Relaxed structures from a DFT study of an ordered monolayer of the thiol C8H18S (R-SH → RS* + H*, R = octyl, H* on a surface anion) on bare α-Al2O3(1-102)

They can include metastable forms, forms that only their symmetry keeps from distorting, and reference structures, such as a clean host or a free molecule. Many lattices were held, and may come from another functional. Learned potentials proposed many of the starting structures, and made any amorphous part.

A slab (12 Al, 8 C, 18 H, 18 O and 1 S atoms), relaxed in rev-vdW-DF2 with the first 10 atoms held:
57
Lattice="4.1846 -2.2544 0 2.4292 4.5089 0 0 0 42" pbc="T T F"
O 1.942 0.214 1
O 2.412 2.869 1
Al 1.066 1.7 1.405
Al 4.136 2.955 1.405
O 3.613 -1.349 1.92
O 4.373 1.151 1.92
Al 2.884 0.315 2.686
Al 6.163 1.457 2.686
O 1.775 1.754 3.135
O 3.791 3.577 3.135
O 3.475 -0.104 4.428
O 5.488 1.717 4.429
Al 5.288 -0.2 4.821
Al 4.409 3.176 4.816
O 1.232 0.344 5.535
O 2.911 2.346 5.542
Al 3.035 0.637 6.241
Al 2.173 4.016 6.263
O 2.839 -1.285 6.61
O 4.846 0.543 6.63
O 2.335 0.897 7.948
O 2.762 3.62 7.959
Al 2.134 -1.027 8.311
Al 5.46 0.138 8.374
O 3.938 -0.694 9.144
O 4.694 1.804 9.111
Al 3.131 1.001 9.649
Al 6.457 2.021 9.951
O 2.179 2.431 10.079
O 1.718 -0.203 10.15
H 2.085 -0.778 10.931
H 3.837 1.246 11.772
S 3.365 -1.812 12.059
C 4.559 1.458 12.597
H 5.063 0.505 12.816
H 1.984 0.787 13.504
H 3.296 2.949 13.507
C 3.769 1.989 13.789
C 2.711 1.015 14.308
H 3.188 0.05 14.561
H 4.485 2.229 14.599
H 4.365 -1.881 15.25
H 1.492 2.523 15.278
C 1.967 1.555 15.529
C 0.908 0.588 16.057
H 1.387 -0.382 16.294
H 2.694 1.78 16.334
H 5.007 2.153 17.015
H 3.861 -0.191 17.061
C 4.352 -1.156 17.293
C 5.738 2.366 17.818
H 2.045 3.655 18.037
H 0.899 1.32 18.096
H 2.059 -0.69 18.863
C 5.006 2.865 19.062
H 4.252 2.138 19.407
H 3.281 -1.472 19.892

A slab (12 Al, 8 C, 18 H, 18 O and 1 S atoms), relaxed in rev-vdW-DF2 with the first 10 atoms held:
57
Lattice="4.1846 -2.2544 0 2.4292 4.5089 0 0 0 42" pbc="T T F"
O 1.942 0.214 1
O 2.412 2.869 1
Al 1.066 1.7 1.405
Al 4.136 2.955 1.405
O 3.613 -1.349 1.92
O 4.373 1.151 1.92
Al 2.884 0.315 2.686
Al 6.163 1.457 2.686
O 1.775 1.754 3.135
O 3.791 3.577 3.135
O 3.476 -0.105 4.429
O 5.489 1.718 4.43
Al 5.289 -0.2 4.821
Al 4.408 3.176 4.816
O 1.233 0.343 5.534
O 2.911 2.345 5.54
Al 3.035 0.637 6.24
Al 2.173 4.017 6.261
O 2.84 -1.284 6.613
O 4.846 0.541 6.631
O 2.334 0.897 7.95
O 2.762 3.618 7.953
Al 2.128 -1.028 8.312
Al 5.469 0.147 8.375
O 4.699 1.8 9.105
O 3.945 -0.688 9.159
Al 3.133 1 9.642
Al 6.455 2.038 9.975
O 1.721 -0.207 10.148
O 2.202 2.436 10.082
H 2.018 -0.83 10.923
H 5.29 0.335 12.127
S 5.758 2.714 12.065
C 5.254 1.137 12.879
H 4.214 1.242 13.226
H 3.051 3.132 13.692
H 1.903 0.908 13.823
C 2.003 3.06 14.041
C 1.739 1.667 14.614
H 6.08 1.571 14.832
H 4.856 -0.679 14.89
H 2.599 -0.802 15.546
H 3.678 1.47 15.566
C 2.61 1.34 15.827
C 2.384 -0.075 16.355
H 1.312 -0.208 16.596
H 2.409 2.071 16.635
H 5.629 1.95 17.291
H 4.297 -0.295 17.351
C 3.222 -0.42 17.586
C 5.406 2.671 18.1
H 4.331 2.546 18.324
H 3.006 0.307 18.395
H 0.697 0.178 19.14
C 6.231 2.326 19.339
H 6.051 1.291 19.672
H 3.552 -1.512 20.178

A slab (12 Al, 8 C, 18 H, 18 O and 1 S atoms), relaxed in rev-vdW-DF2 with the first 10 atoms held:
57
Lattice="4.1846 -2.2544 0 2.4292 4.5089 0 0 0 42" pbc="T T F"
O 1.942 0.214 1
O 2.412 2.869 1
Al 1.066 1.7 1.405
Al 4.136 2.955 1.405
O 3.613 -1.349 1.92
O 4.373 1.151 1.92
Al 2.884 0.315 2.686
Al 6.163 1.457 2.686
O 1.775 1.754 3.135
O 3.791 3.577 3.135
O 3.473 -0.106 4.43
O 5.489 1.72 4.429
Al 5.286 -0.204 4.816
Al 4.411 3.182 4.82
O 1.231 0.342 5.544
O 2.912 2.348 5.535
Al 2.166 4.014 6.244
Al 3.034 0.645 6.263
O 2.845 -1.288 6.631
O 4.853 0.54 6.611
O 2.382 0.921 7.959
O 2.765 3.57 7.954
Al 1.274 2.345 8.31
Al 2.17 -0.999 8.372
O 3.989 -0.725 9.106
O 4.744 1.778 9.152
Al 2.415 4.295 9.664
Al 3.203 0.867 9.953
O 1.711 -0.227 10.061
O 2.197 2.454 10.178
H 1.502 2.436 10.946
H 2.922 -1.558 11.703
H 0.54 0.471 11.942
S 4.067 0.54 12.079
C 3.812 -1.268 12.3
H 3.885 3.002 13.574
C 3.592 -1.677 13.754
H 6.123 1.734 13.786
C 4.66 3.199 14.338
H 4.411 -1.268 14.374
H 2.184 -0.231 14.573
H 4.522 1.291 15.313
H 2.219 2.266 15.307
C 4.353 2.352 15.576
C 2.937 2.488 16.12
H 5.08 2.585 16.379
H 2.744 3.534 16.423
H 4.711 -0.795 17.018
H 2.853 0.507 16.98
C 2.661 1.55 17.296
C 1.241 1.652 17.841
H 3.381 1.757 18.112
H 5.236 0.434 18.171
H 1.131 -0.359 18.685
C 0.966 0.687 18.994
H 4.112 -1.483 19.355
H 1.635 0.891 19.847

A slab (36 Al, 16 C, 36 H, 54 O and 2 S atoms), relaxed in rev-vdW-DF2 with the first 30 atoms held:
144
Lattice="-5.94 9.0178 0 -6.6137 -2.2544 0 0 0 42" pbc="T T F"
O -4.201 0.615 1
O -2.243 2.468 1
O -8.386 2.869 1
O -6.427 4.723 1
O -10.612 6.977 1
O -5.957 7.378 1
Al -5.548 -0.554 1.405
Al -2.478 0.701 1.405
Al -6.662 2.955 1.405
Al -3.119 3.955 1.405
Al -10.847 5.209 1.405
Al -7.303 6.209 1.405
O -7.185 -1.349 1.92
O -6.425 1.151 1.92
O -4.756 3.16 1.92
O -8.941 5.415 1.92
O -3.996 5.66 1.92
O -8.181 7.914 1.92
Al -7.914 0.315 2.686
Al -4.635 1.457 2.686
Al -8.82 3.712 2.686
Al -5.485 4.824 2.686
Al -9.669 7.078 2.686
Al -6.391 8.221 2.686
O -4.839 -0.501 3.135
O -2.823 1.323 3.135
O -9.023 1.754 3.135
O -7.008 3.577 3.135
O -11.192 5.831 3.135
O -6.594 6.263 3.135
O -7.321 -0.104 4.434
O -5.311 1.721 4.432
O -9.495 3.975 4.427
O -4.898 4.404 4.427
O -9.08 6.657 4.43
O -7.067 8.485 4.429
Al -5.506 -0.207 4.824
Al -2.205 0.925 4.82
Al -6.388 3.184 4.82
Al -3.087 4.305 4.813
Al -10.573 5.436 4.822
Al -7.268 6.566 4.816
O -3.7 0.092 5.532
O -7.888 2.352 5.535
O -2.951 2.599 5.537
O -7.14 4.855 5.538
O -5.458 6.859 5.533
O -11.323 7.101 5.538
Al -7.752 0.644 6.246
Al -4.455 1.765 6.241
Al -8.631 4.021 6.24
Al -5.351 5.16 6.258
Al -9.517 7.402 6.259
Al -6.196 8.519 6.254
O -5.939 0.541 6.634
O -1.337 0.969 6.632
O -5.526 3.231 6.634
O -3.532 5.058 6.6
O -9.706 5.471 6.635
O -7.697 7.303 6.617
O -4.229 -1.349 7.936
O -8.445 0.959 7.931
O -3.829 1.359 7.925
O -8.043 3.574 7.955
O -5.991 5.431 7.959
O -5.596 8.083 7.963
Al -9.593 2.386 8.291
Al -7.105 6.857 8.335
Al -5.275 0.083 8.366
Al -2.035 1.194 8.356
Al -6.189 3.539 8.383
Al -10.369 5.794 8.394
O -6.824 -0.693 9.099
O -1.851 -0.478 9.147
O -6.086 1.808 9.147
O -4.384 3.772 9.145
O -8.575 6.047 9.143
O -10.236 4.024 9.172
Al -7.657 0.936 9.623
Al -4.18 1.985 9.688
Al -8.379 4.297 9.651
Al -5.952 8.817 9.668
Al -5.17 5.377 10.015
Al -9.414 7.722 10.02
O -4.43 0.233 10.09
O -2.429 2.074 10.079
O -6.672 4.308 10.083
O -10.853 6.552 10.081
O -8.551 2.447 10.207
O -6.159 6.964 10.196
H -9.26 2.366 10.968
H -6.87 6.935 10.955
H -0.662 0.717 11.539
S -4.259 4.84 12.067
S -8.453 7.302 12.07
H -3.015 0.631 12.324
H -5.583 0.435 12.409
H -10.83 5.008 12.363
C -0.877 0.558 12.625
C -2.269 -0.04 12.775
H -8.108 0.371 12.817
C -10.705 4.144 13.037
H -8.56 4.431 13.046
H -6.043 8.891 13.014
C -7.412 -0.333 13.317
C -6.013 0.277 13.418
H -6.482 2.393 13.61
H -2.504 -0.122 13.849
C -9.372 4.24 13.775
H -4.93 6.404 13.754
H -5.341 -0.453 13.911
H -3.982 2.219 13.86
C -6.028 1.586 14.218
H -1.197 1.797 14.343
H -9.135 3.279 14.262
H -7.396 6.001 14.396
H -9.898 6.248 14.351
C -4.655 2.034 14.717
C -9.404 5.37 14.81
H -5.049 4.14 14.958
H -6.69 1.454 15.097
H -4.201 1.208 15.304
C -8.018 5.805 15.289
H -6.306 7.959 15.257
H -2.572 3.717 15.472
C -4.71 3.293 15.583
H -10.035 5.068 15.668
H -8.783 7.78 15.706
H -7.523 4.982 15.838
H -5.745 -1.227 16.048
C -3.366 3.624 16.232
C -8.058 7.071 16.152
C -6.705 7.773 16.275
H -5.477 3.162 16.369
H -1.601 0.724 16.548
H -3.403 4.571 16.794
H -5.974 7.102 16.767
H -3.058 2.829 16.932
C -0.836 0.084 17.028
C -6.115 -1.428 17.067
H -8.453 6.837 17.158
H -6.202 -0.462 17.589
H -11.282 6.996 17.584
H -1.197 -0.096 18.058

A slab (36 Al, 16 C, 36 H, 54 O and 2 S atoms), relaxed in rev-vdW-DF2 with the first 30 atoms held:
144
Lattice="-5.94 9.0178 0 -6.6137 -2.2544 0 0 0 42" pbc="T T F"
O -4.201 0.615 1
O -2.243 2.468 1
O -8.386 2.869 1
O -6.427 4.723 1
O -10.612 6.977 1
O -5.957 7.378 1
Al -5.548 -0.554 1.405
Al -2.478 0.701 1.405
Al -6.662 2.955 1.405
Al -3.119 3.955 1.405
Al -10.847 5.209 1.405
Al -7.303 6.209 1.405
O -7.185 -1.349 1.92
O -6.425 1.151 1.92
O -4.756 3.16 1.92
O -8.941 5.415 1.92
O -3.996 5.66 1.92
O -8.181 7.914 1.92
Al -7.914 0.315 2.686
Al -4.635 1.457 2.686
Al -8.82 3.712 2.686
Al -5.485 4.824 2.686
Al -9.669 7.078 2.686
Al -6.391 8.221 2.686
O -4.839 -0.501 3.135
O -2.823 1.323 3.135
O -9.023 1.754 3.135
O -7.008 3.577 3.135
O -11.192 5.831 3.135
O -6.594 6.263 3.135
O -7.323 -0.103 4.432
O -5.309 1.715 4.429
O -9.495 3.974 4.436
O -4.891 4.406 4.426
O -9.08 6.657 4.429
O -7.067 8.484 4.428
Al -5.508 -0.2 4.821
Al -2.204 0.924 4.816
Al -6.387 3.172 4.813
Al -3.079 4.303 4.818
Al -10.577 5.442 4.821
Al -7.269 6.568 4.82
O -3.701 0.093 5.542
O -7.887 2.347 5.547
O -2.95 2.599 5.538
O -7.135 4.853 5.534
O -5.459 6.856 5.529
O -11.324 7.111 5.532
Al -8.64 4.033 6.24
Al -5.338 5.161 6.229
Al -7.761 0.632 6.25
Al -4.429 1.748 6.268
Al -9.517 7.4 6.256
Al -6.201 8.529 6.255
O -5.949 0.549 6.642
O -1.347 0.973 6.621
O -5.509 3.224 6.596
O -3.526 5.051 6.633
O -9.723 5.482 6.636
O -7.705 7.306 6.625
O -4.251 -1.327 7.938
O -8.002 3.614 7.926
O -5.626 8.122 7.931
O -8.471 0.905 7.96
O -3.842 1.39 7.974
O -6.028 5.4 7.952
Al -2.037 1.192 8.341
Al -6.18 3.468 8.274
Al -5.324 0.13 8.391
Al -9.563 2.351 8.351
Al -10.469 5.803 8.374
Al -7.086 6.958 8.388
O -1.933 -0.466 9.15
O -6.109 1.825 9.111
O -10.267 4.054 9.105
O -8.575 6.045 9.145
O -6.871 -0.674 9.168
O -4.449 3.822 9.17
Al -8.45 4.265 9.623
Al -5.241 5.527 9.641
Al -7.671 1.018 9.65
Al -9.464 7.731 9.738
Al -4.341 2.03 9.975
Al -5.99 8.795 10.049
O -4.438 0.206 10.086
O -8.613 2.484 10.074
O -10.806 6.555 10.097
O -6.162 6.944 10.088
O -2.464 2.084 10.195
O -6.693 4.343 10.198
H -6.384 3.688 10.942
H -2.11 1.478 10.957
H -7.966 7.239 11.411
H -6.428 0.643 11.782
H -3.256 -0.54 11.987
S -0.984 0.279 12.123
S -5.104 2.688 12.074
C -8.223 7.99 12.189
C -5.858 1.102 12.619
H -8.584 1.304 12.698
H -9.509 5.606 12.736
H -5.024 0.407 12.805
H -10.464 6.964 13.316
H -8.071 2.858 13.376
C -8.326 7.254 13.522
C -8.144 1.776 13.598
C -9.568 6.357 13.552
H -7.409 6.662 13.684
C -6.75 1.201 13.847
H -3.114 1.853 14.107
H -4.492 6.365 14.098
H -6.849 0.172 14.233
H -8.379 7.993 14.342
H -6.238 1.786 14.63
H -3.442 4.304 14.562
H -5.326 7.813 14.669
C -9.097 1.545 14.777
C -11.111 4.866 14.911
C -9.793 5.64 14.884
C -2.773 2.32 15.052
H -8.951 4.951 15.089
H -1.848 1.788 15.342
H -4.462 0.181 15.359
H -6.006 4.862 15.395
H -8.687 2.022 15.69
H -9.789 6.385 15.704
H -4.745 2.654 15.871
H -6.918 6.255 15.985
C -3.827 2.094 16.134
C -6.066 5.595 16.224
C -4.781 6.426 16.244
C -4.172 0.617 16.334
H -3.928 5.774 16.511
H -3.262 0.072 16.65
H -6.221 0.891 17.031
H -4.849 7.186 17.046
H -3.477 2.523 17.094
C -5.292 0.387 17.347
H -5.517 -0.685 17.468
H -7.269 4.272 17.483
C -6.342 4.865 17.537
H -5.519 4.178 17.791
H -5.02 0.787 18.338
H -6.449 5.578 18.371
